According to the bands' velocities (r2SCAN, with PBEsol's spin-orbit correction), Ta2Mo [P4/nmm] has a plasma frequency (r2SCAN, with any SOC correction) of 7.13 eV.
At the the bands' velocities (r2SCAN, with PBEsol's spin-orbit correction) level, Ti2ReTc [No. 225] shows a plasma frequency (r2SCAN, with any SOC correction) of 7.37 eV.